Computed values

the third transition state in the aqueous cleavage of the Sc-O bond of Sc(OH)2(H2O)-OSi(OH)3 (a cluster model of a silicate of Sc) by F⁻ (3 further explicit waters, etchant at 1 mol/L, a path on which the metal first binds the new group; at this point: Sc-O breaks) was studied in B3LYP-D4/C-PCM, where its scandium–oxygen separation along the bond to the leaving group equals 3.013 angstrom and its absolute value of the imaginary frequency equals 52 cm⁻¹.